DFT (r2SCAN) predicts that orthorhombic Sc4SiS2 in Cmcm, No. 63 has a volume per atom of 19.3 A^3/atom.

hybrid DFT (HSE06) gives the H-Ca pair (H_i–Ca_Zr) in m-ZrO2 a net spin moment at charge -1 of 0 μB and a net spin moment at charge -3 of 0 μB.

r²SCAN with HSE06 band edges predicts that Be replacing B (BeB) in rhombohedral Sr6YAlB6O18 in R-3, No. 148 has a ZPL (e⁻ capture at q = 0) of 5.43 eV, a lattice relaxation energy for electron capture by the 0 charge state of 1.27 eV, an avg. phonon energy (e⁻ capture at q = 0) of 67 meV, a Huang–Rhys factor (lower bound) for electron capture in the 0 charge state of 19.0, a classical barrier for nonradiative electron capture in the 0 charge state of 3.42 eV and a PL peak position for radiative electron capture by the 0 charge state of 4.16 eV.

DFT (r2SCAN) gives the (001) face of tetragonal MgCu2GeSe4 in I-42m, No. 121 (terminated by a half-occupied layer of Cu, with 2 Se beneath, from the bulk band edges) an electron affinity (EA) of 4.42 eV.

DFT (r2SCAN) gives the (100) face of cubic Al16Pd7Zr6 in Fm-3m, No. 225 (terminated by 4 Al, with Zr beneath and, on the other side, terminated by 4 Al, with Zr4Pd3 beneath) an average surface energy of the two slab faces of 1.92 J/m² and a mean direction-averaged surface stress (tensile positive) of 0.6 N/m.

hybrid DFT (HSE06) predicts that a Ba monovacancy (VBa) in monoclinic In2Ba3P4 in C2/c, No. 15 (4e Wyckoff site, (x, y, z) = (0, 0.1, 0.25)) has a (4+/2+) charge transition level above the VBM of 0.25 eV, a (4+/2+) charge transition level below the CBM of 1.57 eV, a (2+/0) charge transition level above the VBM of 0.32 eV, a (2+/0) charge transition level below the CBM of 1.50 eV, a (0/2-) charge transition level above the VBM of 0.45 eV and a (0/2-) charge transition level below the CBM of 1.37 eV.

DFT (r2SCAN) predicts that the (001) surface of Ca4FeN4 in Ibca (ending in N over 2 Ca, from the bulk band edges) has an electron affinity (EA) of 2.86 eV.

r²SCAN+rVV10 with HSE06 band edges predicts that a Zn interstitial (Zn_i) in tetragonal ZnBr2 in I41/acd, No. 142 (remark: further charges may be stable) has a zero-phonon line energy E_ZPL for capture of a hole by the defect with charge +1 of 2.37 eV, a relaxation energy E_rel (hole capture, initial charge +1) of 1.04 eV, an average phonon energy for hole capture in charge state +1 of 16 meV, a lower limit on the Huang–Rhys factor for hole capture by a center of charge +1 of 64.1, a classical activation energy for non-radiative capture of a hole by the defect with charge +1 of 0.42 eV and a photoluminescence peak energy for radiative recombination of a valence-band hole with the defect in charge state +1 of 1.33 eV.

hybrid DFT (HSE06) gives C on P's site in HgIn4P4S in R3m (site 3a at 0 0 0.25) a (+/0) charge transition level above the VBM of 0.03 eV, a donor ionization energy (+/0) of 1.14 eV, an acceptor ionization energy (0/-) of 0.04 eV and a (0/-) charge transition level below the CBM of 1.13 eV.

hybrid DFT (HSE06) gives Mg on Y's site in Y2ZnO4 in C2/m (site 4i at 0.11 0 0.45) a (+/-) charge transition level above the VBM of 1.12 eV and a (+/-) charge transition level below the CBM of 3.51 eV.

DFT (r2SCAN) gives the (0001) surface of RbK2TbV2O8 in P-3m1 (ending in half a plane of Rb over O) (remark: 4f levels left out) a direction-averaged surface stress (tensile positive) of 0.1 N/m.

r²SCAN+rVV10 gives the (100) face of cubic La3PbI3 in I4132, No. 214 (LaI-terminated, with PbLaI beneath) an outward relaxation of surface I atoms relative to the slab center of 0.02 angstrom and an outward relaxation of surface La atoms relative to the slab center of -0.32 angstrom.